Simulation summary

MnCrY2O6 [P21/c, #14], neutral yttrium vacancy defect (Vac_Y), supercell of 40 atoms / r2SCAN+rVV10 (remark: not the ground state) / net spin moment of the cell 25 μB / largest spin moment on one atom 3.143 μB
Al6CuCo5 [Cmmm, #65], manganese dopant on a cobalt site (Mn_Co) (site 3 of 3), Mn doping level: 10% / DFT-r2SCAN (remark: doubtful) / net spin moment of the cell 7.975 μB
Ca3Sb2S4Te2 [R-3m], As substituting for S (next to 3 Ca and 3 Sb), 1 in 16 / r2SCAN+D3(BJ) / net spin moment of the cell 1 μB / largest spin moment on one atom 0.195 μB
CrPS3Te, manganese dopant on a chromium site (Mn_Cr) in a sheet, 1 of 6 replaced / DFT (LDA) / net spin moment of the cell 17 μB / largest spin moment on one atom 2.873 μB
ordered Rb2S0.5Se0.5 [R-3m, #166], barium dopant on a rubidium site (Ba_Rb) (10-fold site), 1 of 16 replaced / v2-sregTM (remark: doubtful: the moment doesn't fit the electron count, so bands are partly filled on this k-mesh) / net spin moment of the cell 0.669 μB / largest spin moment on one atom 0.011 μB
Al5Ga2N7 [C2/m, #12], carbon dopant on a nitrogen site (C_N) (next to 4 Al and 2 Ga), 1 of 21 replaced / SCAN+rVV10 / net spin moment of the cell 1 μB / largest spin moment on one atom 0.252 μB
Tl2ScLiF6 [Fm-3m, #225], oxygen dopant on a fluorine site (O_F), 1 of 18 replaced / r2SCAN+rVV10 / net spin moment of the cell 1 μB / largest spin moment on one atom 0.700 μB
zinc-blende HgSe [F-43m, #216], titanium dopant on a mercury site (Ti_Hg), 1 of 16 replaced / DFT (LDA) (remark: doubtful: the moment doesn't fit the electron count, so bands are partly filled on this k-mesh) / net spin moment of the cell 1.037 μB / largest spin moment on one atom 0.605 μB
ScSbO4 [I41md, #109], neutral scandium vacancy defect (Vac_Sc), supercell of 24 atoms / DFT-PBEsol / net spin moment of the cell 2.977 μB / largest spin moment on one atom 0.657 μB
Y2CaO4 [Cmcm, #63], strontium dopant on an yttrium site (Sr_Y), 1 of 8 replaced / DFT-PBEsol / net spin moment of the cell 0.966 μB / largest spin moment on one atom 0.194 μB
CdSc2Se4 [I41/amd, #141], titanium dopant on a scandium site (Ti_Sc), 1 of 8 replaced / DFT-r2SCAN (remark: doubtful) / net spin moment of the cell 1 μB
TiLaNO2 [P1, #1], arsenic dopant on an oxygen site (As_O) (site 6 of 8), As doping level: 6.25% / r2SCAN+D3(BJ)-ATM / net spin moment of the cell 1 μB / largest spin moment on one atom 0.269 μB